DFT results

compound	space group	method	result
Pb4Sn2S4TeSe	C2	PET-OMat-S (machine-learned potential)	highest zone-center phonon frequency of the computed cell 195.4 1/cm
In3GaPSb3	Pmm2	optB88-vdW	highest zone-center phonon frequency of the computed cell 287.0 1/cm
KNaTaNbO6	F-43m	PBE	highest zone-center phonon frequency of the computed cell 896.4 1/cm
Tl4Al4P4Sb3As	P3m1	PET-MAD-S 1.6 (machine-learned potential)	highest zone-center phonon frequency of the computed cell 342.7 1/cm
SiC3	P-4m2	GFN1-xTB (tight binding)	highest zone-center phonon frequency of the computed cell 1026 1/cm
K2WBr2Cl4	I4/mmm	SevenNet-l3i5 (machine-learned potential)	highest zone-center phonon frequency of the computed cell 305.0 1/cm
Cs2CdHgBr6	Fm-3m	PBEsol	highest zone-center phonon frequency of the computed cell 176.3 1/cm
MgSnPb3Se3Te2	Cm	SevenNet-0 (machine-learned potential)	highest zone-center phonon frequency of the computed cell 207.2 1/cm
GaAlAsP	Pm	PBEsol	highest zone-center phonon frequency of the computed cell 414.8 1/cm; alloy formation enthalpy from the Pmn21 parent compounds GaAlAs2 and GaAlP2 7.578 meV/atom
Al5GaP2As3Sb	Cm	GFN1-xTB (tight binding)	highest zone-center phonon frequency of the computed cell 406.5 1/cm; alloy formation enthalpy from the Cm parent compounds Ga6P2As3Sb and Al6P2As3Sb -20.64 meV/atom
InAl3As4	P-43m	r²SCAN	highest zone-center phonon frequency of the computed cell 369.0 1/cm
KLiTaNbO6	C2	SevenNet-l3i5 (machine-learned potential)	highest zone-center phonon frequency of the computed cell 730.5 1/cm